{"formula": "Ge(100)-(2×1):H with H–Ge–Ge–H dimers", "case": "C atom (in C6H18N3Ti; bonded to 3 H and N; one of 6 alike) of the adsorbed product of the step Ge-H* + Ti(NMe2)4 → Ge-Ti(NMe2)3* + HNMe2, 0.78 nm⁻² coverage", "xc": "r²SCAN ΔSCF on r²SCAN+rVV10 geometries", "remark": "its lab check passed, but had no case like this; the product may have lower forms", "core-level C 1s binding energy (from the vacuum level of the adsorbate-free surface, calibrated to one measured line) [eV]": 290.88}
{"formula": "Ga3AlP4", "sg": "P-43m", "case": "Cd on Al's site, an ordered alloy", "xc": "DD-RSH-CAM", "remark": "this charge state isn't settled", "distance from the Cd atom to its nearest neighbour, P (charge +1) [Å]": 2.48, "displacement of the Cd atom from the lattice site (charge +1) [Å]": 0.05, "distance from the Cd atom to its nearest neighbour, P (charge 0) [Å]": 2.49, "displacement of the Cd atom from the lattice site (charge 0) [Å]": 0.04, "distance from the Cd atom to its nearest neighbour, P (charge -1) [Å]": 2.50, "displacement of the Cd atom from the lattice site (charge -1) [Å]": 0.00}
{"formula": "SiH2Cl2* → SiH2Cl* + Cl* on Si-terminated PtSi(011) (b < a < c) with 15.8 Si nm⁻² preadsorbed", "case": "A = 1.58 nm²", "xc": "harmonic transition-state theory on r²SCAN+rVV10//rev-vdW-DF2", "remark": "the same calculation in rev-vdW-DF2 missed its lab check on clean surfaces' barriers; the search may have missed a lower arrangement of the layer", "log10 of the forward rate constant in s⁻¹ (200 °C)": 5.7, "log10 of the forward rate constant in s⁻¹ (300 °C)": 6.8, "log10 of the forward rate constant in s⁻¹ (400 °C)": 7.5, "log10 of the reaction probability per collision from the gas (300 °C)": -5.5}
{"formula": "bare TiN(100) + 11.2 H/nm²", "case": "recoil ejection of NH3 from the surface, whole NH3 group kicked along the outward surface normal, 1 N–Ti bond to the surface, group's N atom 0.49 Å below the topmost atom, 0.71 nm² cell, 0 K", "xc": "r²SCAN molecular dynamics", "remark": "not checked against measurements; may be off, as the trajectory didn't conserve energy well; the threshold for a recoil of one of its atoms alone could be quite different", "threshold recoil energy [eV]": 1.12, "ratio of the threshold recoil energy to the frozen-atom removal energy": 0.96}
{"formula": "aqueous equilibrium [Ag(C2H4NO2)(H2O)3] + C2H4NO2⁻ ⇌ [Ag(C2H4NO2)2]⁻ + 3 H2O", "case": "ligand, in any protonation state: glycinate", "xc": "r²SCAN-D4/SMD//B3LYP-D4 with no outer waters", "remark": "the same calculation in ωB97M-V/SMD missed its lab check; the method's mean absolute error on like measurements is 10.1 log units", "log10 of the binding constant at 25 °C": 9.4}
{"formula": "bare Si(111)-(2×2) surface with adatoms", "case": "reaction PH2C(CH3)3(g) → PH2* + C(CH3)3* (dissociative adsorption; PH2 goes to the Si rest atom and C(CH3)3 to the Si adatom) at an adatom and the nearest rest atom (bare Si and bare Si), surface supercell of 1.54 nm²", "xc": "r²SCAN+rVV10", "zero-point correction to the reaction energy (from the separated reactants to the product) [eV]": 0.00}
{"formula": "monoclinic hafnia", "case": "Zr_{Hf}–Sn_{Hf} center, charge -1, spin 1/2, about C1 symmetry, nucleus: O with 3 Hf at 2.12 to 2.19 Å and 1 Sn at 2.31 Å, 2.31 Å from the atom with the most spin", "xc": "HSE06", "remark": "this charge is never the stable one", "net p spin on the atom (in its PAW sphere) [electrons]": 0.059}
{"formula": "the first intermediate in the aqueous cleavage of the Ge-O bond of Ge(GeH3)2(OH)-OGeH3 (a cluster model of germanium's native oxide) by H3PO4", "case": "3 further explicit waters, etchant at 1 mol/L, associative path; at this point: adduct", "xc": "B3LYP-D4/C-PCM", "Ge-O distance (bond to the leaving group) [Å]": 1.830}
{"formula": "reaction Al(C2H5)2(Cp)* → Al(C2H5)2* + (Cp)* on Al-terminated NiAl(100)", "xc": "harmonic transition-state theory on rev-vdW-DF2", "remark": "this method missed its lab check on barriers; no saddle was found on the path", "log10 of the backward rate constant in s⁻¹ (300 °C, per site at unit coverages)": 5.9, "log10 of the reaction probability per collision from the gas (300 °C)": 0.0}
{"formula": "initially bare anatase TiO2(001), after adsorbing 0.8 HCl per nm²", "case": "1.28 nm² cell", "xc": "rev-vdW-DF2//r²SCAN+rVV10", "remark": "a rebuilt layer, which a real surface needn't reach; the starting surface has a lower form", "shift of the vacuum level from the unmodified surface (against the potential deep in the slab) [eV]": 0.49}
{"formula": "TaB2", "sg": "P6/mmm", "case": "O trapped at a vacancy of Ta, O next to 2 B", "xc": "RPBE on rescaled r²SCAN geometries", "remark": "not checked against measurements; the real crystal is probably full of vacancies, unlike this ideal one", "binding energy of interstitial O to the vacancy (positive if they attract, without zero-point energy) [eV]": 0.99, "binding energy of interstitial O to the vacancy (positive if they attract, with zero-point energy from r2SCAN) [eV]": 1.00}
{"formula": "reaction Co(Me-amd)2* → Co(CH3NC(CH3)NCH2)(Me-amd)* + H* on Co/Si-terminated CoSi(100) precovered with 5.1 CH3 per nm²", "case": "1.56 nm² cell, Me-amd: N,N'-dimethylacetamidinate", "xc": "optB88-vdW//rev-vdW-DF2", "remark": "the same calculation in rev-vdW-DF2 missed its lab check on clean surfaces' barriers", "activation barrier from the adsorbed reactant [eV]": 1.26, "energy of the transition state relative to the gas-phase reactant [eV]": -2.08}